Simulation summary

orthorhombic Mg₆ZnBi (space group Amm2, orthorhombic) | r²SCAN | Zn 3d partial density of states at the Fermi level per eV per Zn atom: 0.006 | Bi 6s partial density of states at the Fermi level per eV per Bi atom: 0.025 | Bi 6p partial density of states at the Fermi level per eV per Bi atom: 0.31